Calculations on a surface Mo atom (bonded to 10 Mo, and to Cl and Al of the adsorbate; 0.1 Å above the adsorbate-free surface's top heavy atom) beside intact adsorbed AlCl3 on adsorbate-free Mo(110) (areal coverage of 0.89 per square nanometer) with r²SCAN+rVV10 (remark: at best metastable, as a reacted form is lower) yield a smallest bonded Mo–Mo distance of 2.70 angstrom, a maximum Mo–Mo bond length of 3.16 angstrom, a molybdenum–chlorine bond distance to the adsorbate of 2.56 angstrom and a molybdenum–aluminum bond distance to the adsorbate of 2.98 angstrom.